## wurtzite AlN with Hf on 6.25% of the cation sites and compensating vacancies on 2.08% of the cation sites, (0001) film at +3% biaxial strain, one quasi-random Al44Hf3N48 cell
r2SCAN+rVV10 results
average QTAIM atomic charge of N: -2.44 e

## wurtzite AlN alloyed with Mg and Ti at 8.33% and 8.33% of the cation sites, respectively, (0001) film, -2% biaxial strain, one Al₄₀Mg₄Ti₄N₄₈ SQS
r2SCAN+rVV10 results
average QTAIM atomic charge of N: -2.40 e